{"formula": "Ru (0001), bare", "case": "reaction Ru(acac)3 → C15H20O6Ru* + H* (by C-H scission; Ru(acac)3 = tris(acetylacetonato)ruthenium) at a full inhibitor layer of bis(dimethylamino)dimethylsilane (bound by SiMe2(NMe2)2 → SiC6H17N2* + ½ H2; 1.9 per nm²), less one molecule per cell,, 1.57 nm² supercell", "xc": "r2SCAN+rVV10", "C–H distance between the reacting atoms in the transition state [Å]": 1.40, "H–Ru distance between the reacting atoms in the transition state [Å]": 1.71, "C–Ru distance between the reacting atoms in the transition state [Å]": 2.25}
{"formula": "bare TiN(100)", "case": "reaction Ru(EtCp)(NC4H4) → C11H12NRu* + H* (by C-H scission, on the surface's metal atoms; Ru(EtCp)(NC4H4) = (ethylcyclopentadienyl)(pyrrolyl)ruthenium) at a full inhibitor layer of aniline (bound by aniline → C6H6N* + ½ H2; 4.5 per nm²), less one molecule per cell,, 1.78 nm² cell", "xc": "r2SCAN+rVV10", "C–H distance between the reacting atoms in the transition state [Å]": 1.41, "H–Ti distance between the reacting atoms in the transition state [Å]": 2.59, "C–Ti distance between the reacting atoms in the transition state [Å]": 2.41}
{"formula": "W (110), bare", "case": "reaction Hf(NMe2)4 → C8H23HfN4* + H* (by C-H scission; Hf(NMe2)4 = tetrakis(dimethylamido)hafnium) at a full inhibitor layer of FC6H4NH2 (bound by FC6H4NH2 → C6H5NF* + ½ H2; 2.7 per nm²), less one molecule per cell,, 1.48 nm² supercell", "xc": "r2SCAN+rVV10", "C–H distance between the reacting atoms in the transition state [Å]": 1.42, "H–W distance between the reacting atoms in the transition state [Å]": 1.82, "C–W distance between the reacting atoms in the transition state [Å]": 2.44}
{"formula": "Cu (111), bare", "case": "reaction Ru(EtCp)2 → C14H17Ru* + H* (by C-H scission; Ru(EtCp)2 = bis(ethylcyclopentadienyl)ruthenium) at a full inhibitor layer of 1-hexene (bound by BuCHCH2 → C6H11* + ½ H2; 2.7 per nm²), less one molecule per cell,, 1.48 nm² supercell", "xc": "r2SCAN+rVV10", "remark": "an unconfirmed saddle", "C–H distance between the reacting atoms in the transition state [Å]": 1.67, "H–Cu distance between the reacting atoms in the transition state [Å]": 1.62, "C–Cu distance between the reacting atoms in the transition state [Å]": 2.98}
{"formula": "clean distorted cubic-phase TaN(100)", "case": "reaction Hf(NMe2)4 → C8H23HfN4* + H* (by C-H scission, on the surface's metal atoms; Hf(NMe2)4 = tetrakis(dimethylamido)hafnium) at a full inhibitor layer of (dimethylamino)trimethylsilane (bound by SiMe3(NMe2) → SiC5H14N* + ½ H2; 1.9 per nm²), less one molecule per cell,, 1.54 nm² supercell", "xc": "r2SCAN+rVV10", "remark": "the ideal slab's distortion is peculiar to this cell", "C–H distance between the reacting atoms in the transition state [Å]": 1.73, "H–Ta distance between the reacting atoms in the transition state [Å]": 2.15, "C–Ta distance between the reacting atoms in the transition state [Å]": 2.42}
{"formula": "bare NiSi(010), in the setting Pnma, whose b is the shortest axis", "case": "reaction Hf(NMe2)4 → C8H23HfN4* + H* (by C-H scission; Hf(NMe2)4 = tetrakis(dimethylamido)hafnium) at a full inhibitor layer of aniline (bound by aniline → C6H6N* + H*; 2.7 per nm²), 1.13 nm² cell", "xc": "r2SCAN+rVV10", "remark": "the slab has a lower form", "C–H distance between the reacting atoms in the transition state [Å]": 1.90, "H–Si distance between the reacting atoms in the transition state [Å]": 1.60, "C–Si distance between the reacting atoms in the transition state [Å]": 3.24}
{"formula": "clean TiC(100)", "case": "reaction Hf(NMe2)4 → C8H23HfN4* + H* (by C-H scission; Hf(NMe2)4 = tetrakis(dimethylamido)hafnium) at a full inhibitor layer of butanethiol (bound by BuSH → C4H9S* + H*; 2.5 per nm²), 1.21 nm² supercell", "xc": "r2SCAN+rVV10", "remark": "an unconfirmed saddle", "TS C···H distance, shorter reacting contact [Å]": 1.33, "longer reacting C–H bond distance at the saddle point [Å]": 1.62, "reacting C–C distance in the transition state [Å]": 2.94}
{"formula": "Ir (111), bare", "case": "reaction Ru(tmm)(CO)3 → C7H5O3Ru* + H* (by C-H scission; Ru(tmm)(CO)3 = tricarbonyl(trimethylenemethane)ruthenium) at a full inhibitor layer of aniline (bound by aniline → aniline*; 1.3 per nm²), less one molecule per cell,, 1.59 nm² supercell", "xc": "r2SCAN+rVV10", "C–H distance between the reacting atoms in the transition state [Å]": 1.45, "H–Ir distance between the reacting atoms in the transition state [Å]": 1.65, "C–Ir distance between the reacting atoms in the transition state [Å]": 2.16}
{"formula": "Pt (111), bare", "case": "reaction Ru(tmm)(CO)3 → C7H5O3Ru* + H* (by C-H scission; Ru(tmm)(CO)3 = tricarbonyl(trimethylenemethane)ruthenium) at a full inhibitor layer of pyridine (bound by pyridine → C5H4N* + ½ H2; 4.2 per nm²), 1.67 nm² supercell", "xc": "r2SCAN+rVV10", "remark": "the inhibitors move aside, over an unknown barrier", "C–H distance between the reacting atoms in the transition state [Å]": 1.59, "H–Pt distance between the reacting atoms in the transition state [Å]": 1.61, "C–Pt distance between the reacting atoms in the transition state [Å]": 2.08}